Calculations on HfZr3Si2C6 (space group P3m1) with rMS-RPBEl (remark: doubtful: it includes the strain energy of another functional's geometry) yield a heat of formation of -0.10 eV per atom.
Calculations on MgAu2Al (space group Fm-3m) with revTPSS yield a heat of formation of -0.46 eV per atom.
Calculations on Y3Se4 (space group R-3m) with HSE06 (remark: doubtful: it includes the strain energy of another functional's geometry) yield a heat of formation of -2.03 eV per atom.
With GGA-PBEsol, we obtain for Sr2Ca2SiGe (space group Imma) a heat of formation of -0.50 eV per atom.